S-doped 4H-SiC (P6₃mc, 3.0×10²¹ cm⁻³, 6.25% of Si sites substituted), neutral dopants periodically arranged on quasi-cubic sites (4 C neighbors, Cs symmetry), undoped lattice constants from r2SCAN, SOC omitted / LAK on r2SCAN geometries (remark: not checked against measurements) / calculated average position of the impurity-derived gap band with respect to the valence band top 1.55 eV / calculated energy of the in-gap impurity band bottom with respect to the valence band edge 0.58 eV / calculated upper edge of the in-gap impurity band relative to the VBM 2.02 eV / in-gap impurity band (IB) occupancy 100 % / degree of localisation on S of the impurity band in the gap 27 % / weight on the first coordination shell of S of the impurity band (IB) within the bandgap 44 %